Calculated properties

According to r²SCAN on r²SCAN+rVV10 geometries, the reaction Si-O + H2 → Si-H + H-O of one molecule with one Si-O bond in Si28B6P4O75 model of BPSG with three B and two P for every 14 Si (attack on the Si of an SiO4 unit at one 1.61 Å bond chosen for a low saddle point, leaving O shared by 2 Si with a bridging angle of 149°) (remark: barely checked against measurements; the glass is a bond-switching model; other bonds change too; probably about 0.2 eV too low, to judge by coupled cluster on molecules) has a barrier height ΔE‡ relative to the infinitely separated molecule and glass of 1.83 eV and a reaction barrier measured from the molecule's most stable state beside the bond of 1.61 eV.
At the transition-state theory on r²SCAN+rVV10 level, the reaction WF6 → WF5* + F* (opening one of the surface's Si-O bonds) on a-SiO2 with an OH site density of 4.1 sites/nm² (1.45 nm² surface unit cell, gas-phase pressure of 10 Pa) (remark: this method missed its lab check on sticking probabilities; one patch of a glass that a learned potential made; the product can fall back, so it assumes a further step that takes 1 s; the slab has a lower form; with estimated vibrations) shows a log10 of the net rate per site in s⁻¹ at 150 °C, ignoring competing reactions of -4.5, a log10 of the net rate per site in s⁻¹ at 250 °C, ignoring competing reactions of -4.1, a log10 of the net rate per site in s⁻¹ at 350 °C, ignoring competing reactions of -5.4 and a log10 of the net rate per site in s⁻¹ at 450 °C, ignoring competing reactions of -6.6.
At the r2SCAN level, a Ga atom (bonded to 4 O at 1.80 to 1.92 Å) (the lower in coupling of 2 such) in In-Ga-Zn oxide (amorphous, 1:1:2 metal atomic ratio) (undefected host, quenched structure no. 2) (remark: such values missed their lab check; a learned potential made the glass) shows a ⁷¹Ga C_Q of 22.9 MHz and a quadrupolar asymmetry parameter ηQ of 0.17.
At the r2SCAN level, an O atom (bonded to 1 In, 2 Ga and 1 Zn at 1.88 to 2.41 Å) in In-Ga-Zn oxide (amorphous, 1:4:1 metal atomic ratio) (undefected host, quenched structure no. 1) (remark: such values missed their lab check; a learned potential made the glass) shows a NQCC C_Q for ¹⁷O of -3.56 MHz and a quadrupolar asymmetry parameter ηQ of 0.44.
According to rev-vdW-DF2, the reaction Ru(cymene)(chd)* → Ru(cyclo[C(CH(CH3)2)CHCHC(CH2)CHCH])(chd)* + H* on Ru(0001) precovered with 3.8 NH per nm² (1.59 nm² cell, chd: 1,3-cyclohexadiene, cymene: p-cymene) (remark: this method missed its lab check on clean surfaces' barriers; it binds differently on the clean surface) has an ETS(covered) − ETS(clean), both relative to the gas phase of 0.79 eV.
According to ωB97X-D3(BJ), gaseous SiF(OSiH3)⁻ (doublet, anion of: fluoro(siloxo)silicon) has a Hirshfeld charge at the Si center of -0.28 e, a F Hirshfeld charge of -0.29 e, a Hirshfeld charge on the siloxo ligand of -0.44 e, a Hirshfeld spin population on the central Si atom of 0.84, an integrated spin density on the F atom (Hirshfeld partitioning) of 0.06 and a Hirshfeld spin population on the siloxo ligand of 0.10.
At the HISS level, O vacancy with 2 added F atoms near the amorphous Al2O3/amorphous InGaZn4O7 interface (depth in a-Al2O3 = 0.4 Å, relative to interface 2) (remark: one site in one model; a nearby site is lower; a lower state of another sort isn't counted; includes a wider rearrangement of the stack; an unsure charge correction; a lower structure may be missing; not checked against measurements) shows an E_bind(2 F) referenced to free atoms, positive for binding, at EF = EV of a-InGaZn4O7 of 3.48 eV, an energy released on binding 2 free F atoms, for EF at mid-gap of amorphous InGaZn4O7 of 6.87 eV and a binding energy against dissociation into 2 free F atoms (positive = bound), at EF = EC of amorphous InGaZn4O7 of 10.27 eV.
At the r²SCAN + defect scattering theory level, a Ta_i center in tantalum trialuminide in I4/mmm (Al3Ti-type structure) (remark: not checked against measurements; only the initial slope, as a whole at.% may add far less; may not be converged with the cell's size; a host atom left its site as it relaxed; spin-orbit coupling would change it) shows a Tr(Δρ0)/(3c) (c → 0) of 183 μΩ cm per at.%, a Δρ0,a/c in the dilute limit of 204 μΩ cm per at.% and an out-of-plane (c-axis) residual resistivity per at.%, dilute limit of 143 μΩ cm per at.%.
At the rev-vdW-DF2 level, H2O adsorbed on the Co(0001) surface shows a change in zero-point vibrational energy (ZPVE) upon adsorption of 0.07 eV, a Bader net charge Q_ads of 0.01 e, an adsorption-induced work function shift Δφ for a surface area of 0.85 nm² per adsorbate of -0.61 eV and a harmonic ν_max of the adsorbate of 3641 cm⁻¹.
According to LDA, polar orthorhombic (Pca21) HfO2 with Ba on 3.12% of the cation sites and compensating vacancies on 1.56% of the O sites ((111) film at +3% biaxial strain, one quasi-random Hf31BaO63 cell, lowest unconstrained path found for polarization reversal in 32 formula units) (remark: not checked against measurements; the path passes a structure below both polar states) has a ferroelectric switching barrier of 15.7 meV per formula unit.
According to r²SCAN+rVV10, t-phase HfO2 (space group P42/nmc) with 3.12 cation% Lu and 3.12 cation% Ta (zero stress, one Hf30LuTaO64 special quasirandom structure (SQS)) (remark: not checked against measurements) has a pseudocubic lattice parameter, shortest axis of 5.052 Å, an intermediate pseudocubic lattice parameter of 5.053 Å and a longest pseudocubic axis of 5.180 Å.
According to RPBE//rev-vdW-DF2, W(cyclo[CCHCHCHCH]) adsorbed at the (110) face of W (remark: the same calculation in rev-vdW-DF2 missed its lab check) has a reaction energy of formation from solid tungsten, gaseous CH4 and gaseous H2 of 6.90 eV.
At the harmonic transition-state theory on RPBE//rev-vdW-DF2 level, TiF4* + AlI3* → AlFI3* + TiF3* on Al3Ti(110) (Al termination) (remark: only an estimate, as no saddle converged; further bonds break past the saddle) shows a log10(kf/s⁻¹) at 200 °C, per site at unit coverages of -13.3, a log10(kf/s⁻¹) at 300 °C, per site at unit coverages of -8.6, a log10(kf/s⁻¹) at 400 °C, per site at unit coverages of -5.3 and a 300 °C reverse rate constant per site at unit coverages, log10(k/s⁻¹) of -0.1.
According to HSE06, Si on N's site next to a vacancy of N in beta-Si3N4 in P63/m (charge -1, spin 1/2, on the N site with 3 Si at a mean 1.74 Å and the N site with 3 Si at a mean 1.74 Å, about C1 symmetry, nucleus: N with 3 Si at 1.71 to 1.77 Å, 4.65 Å from the atom with the most spin) (remark: this charge is never the stable one) has a principal component of A(¹⁴N) with the smallest absolute value of 7.62 MHz, a ¹⁴N A-tensor eigenvalue of intermediate magnitude of 7.70 MHz, an A(¹⁴N) principal value (largest in magnitude) of 13.6 MHz and a core-polarization contribution to the ¹⁴N isotropic hyperfine coupling constant of -1.77 MHz.
At the r²SCAN+rVV10 level, a free-standing (001) film of 6 cation layers cut from polar orthorhombic (Pca21) ZrO2 (polar axis c, with 2 HF taken up on each face per 27 Å² cell, faces named by its polarization as cut) (remark: not checked against measurements; the film left that phase as it relaxed, and what it became depends on the search) shows a surface excess energy per unit area relative to the parent crystal and gaseous HF at 0 K, averaged over both sides of -1.008 J/m2 and a relative energy ΔE taking the bulk m-phase (P21/c) and isolated HF at 0 K as zero of -245.2 meV per cation.
At the RPBE//rev-vdW-DF2 level, Cl atom transfer from adsorbed SiCl2I2 to the Si-terminated (112) surface of tetragonal WSi2, leaving SiClI2* (remark: further bonds break past the saddle) shows a transition-state energy relative to the gas-phase reactant of 0.37 eV.
According to r²SCAN ΔSCF on r²SCAN+rVV10 geometries, an N atom (in C4H12NSi; bonded to 2 C and Si, and to Ir of the surface) of reacted SiMe3(NMe2) (split into C4H12NSi (on Ir and O) and CH3 (on O)) on 0.25 ML O(fcc)/Ir(111)-(2×2) (surface coverage 0.98 nm⁻²) (remark: not checked against measurements; other products may be lower) has a N 1s core-level shift vs. N bound to 2 C and Si in gas-phase DMATMS after adding the work function of the adsorbate-free surface of 1.23 eV, an initial-state shift ΔE_init(N 1s) relative to N bonded to 2 C and Si in a free SiMe3(NMe2) molecule, corrected by adding the work function of the slab without adsorbate of 3.86 eV and a final-state contribution to the N 1s core-level shift relative to N bonded to 2 C and Si in gas-phase SiMe3(NMe2) (work function of the adsorbate-free surface added) of -2.63 eV.
According to B2GP-PLYP-D3(BJ)//ωB97X-D3(BJ), the gas-phase dissociative electron attachment e⁻ + RhMeCl2 → RhMeCl⁻ + Cl (remark: not checked against measurements; a ground state's spin is unsure) has a 0 K thermochemical threshold energy of 0.77 eV.
According to LC-ωPBE-D3(BJ)/SMD//B3LYP-D4, Si–F bond breaking by H3PO4-assisted water attack on the Si(OSiH3)3–F cluster model of fluorinated SiO2 in aqueous media (with 3 extra explicit water molecules and 1 M etchant, via an associative route) (remark: this method missed its lab check) has a G_rel of the reactant complex (RC) at 25 °C, with the infinitely separated reactants set to zero of 31.7 kJ mol⁻¹, a Gibbs free energy of the first transition state (Si-O bond formation) relative to the separated reactants at 25 °C of 57.3 kJ mol⁻¹, a free energy of intermediate 1 (adduct) at 25 °C with respect to the separated reactants of 48.8 kJ mol⁻¹, a Gibbs free energy of TS3 (Si-F bond cleavage and H transfer) relative to the separated reactants at 25 °C of 67.7 kJ mol⁻¹ and a Gibbs energy ΔG of the post-reactive complex relative to the reactants at infinite separation (25 °C) of 34.0 kJ mol⁻¹.
At the harmonic transition-state theory on RPBE//rev-vdW-DF2 level, the reaction RuF5* + AlCl3* → AlCl3F* + RuF4* on Al-terminated RuAl(100) shows a log10(kf/s⁻¹) at 200 °C, per site at unit coverages of 6.2, a log10(kf/s⁻¹) at 300 °C, per site at unit coverages of 7.4, a log10(kf/s⁻¹) at 400 °C, per site at unit coverages of 8.3 and a 300 °C reverse rate constant per site at unit coverages, log10(k/s⁻¹) of -9.4.
According to r²SCAN + a Boltzmann size-effect model, L12 ZrRh3 ((111)-oriented single crystal, current in the (111) plane at 90° to [10-1], completely diffuse boundary scattering at the surfaces) (remark: not checked against measurements; its bulk resistivity comes from a calculation that missed its lab check) has a square-wire resistivity at 295 K and 5 nm linewidth of 27.3 μΩ-cm, a square-wire resistivity at 295 K and 10 nm linewidth of 19.4 μΩ-cm and a square-wire resistivity at 295 K and 20 nm linewidth of 15.4 μΩ-cm.
According to CCSD(T)//ωB97X-D3(BJ), the gas-phase dissociative ionization e⁻ + C2F6 → CF3⁺ + CF3 + 2 e⁻ (parent molecule: hexafluoroethane) has a 0 K thermochemical threshold energy of 13.23 eV.
At the HSE06 on r²SCAN geometries level, an O atom (bonded to 4 In at 2.10 to 2.33 Å) in In2O3 (amorphous) (undefected host, quenched structure no. 3) (remark: such values missed their lab check; a learned potential made the glass) shows a NQCC C_Q for ¹⁷O of 2.74 MHz.
At the scalar-relativistic r²SCAN level, an isolated pair of neutral Kr and Os atoms (lowest electronic state found, positive if the Os end is positive) shows a permanent dipole moment (PDM) at R = 1.4 Å of -0.20 D, a permanent dipole moment (PDM) at R = 1.5 Å of -0.39 D, a permanent dipole moment (PDM) at R = 1.6 Å of -0.64 D, a permanent dipole moment (PDM) at R = 1.8 Å of -0.77 D, a permanent dipole moment (PDM) at R = 2 Å of -1.53 D and a permanent dipole moment (PDM) at R = 2.2 Å of -3.49 D.